Computed values

With scalar-relativistic MP2, we obtain for an isolated pair of neutral Mo and Ag atoms (lowest electronic state found, classical scattering by the repulsive part of the potential, by centre-of-mass energy) (remark: not checked against measurements; less sure, as one determinant describes the pair poorly) an elastic momentum-transfer cross section Qm at 100 eV of 4.83 Å², an elastic momentum-transfer cross section Qm at 300 eV of 3.11 Å², an elastic momentum-transfer cross section Qm at 1000 eV of 1.81 Å² and an elastic momentum-transfer cross section Qm at 3000 eV of 0.983 Å².